First-principles data

| formula | symmetry | functional | plasma frequency [eV] | Fermi-surface rms average of vF [×10⁵ m/s] | ρ0 × λ [×10⁻¹⁶ Ω m²] | ωp,min [eV] | max. plasma freq. [eV] | electrical resistivity times electron mean free path (ρ·λ) for transport along the best axis [×10⁻¹⁶ Ω m²] |
|---|---|---|---|---|---|---|---|---|
| LaCuZnSi2 | I-4m2 | r2SCAN meta-GGA | 3.66 | 6.30 | 24.7 | 3.12 | 3.90 | 23.0 |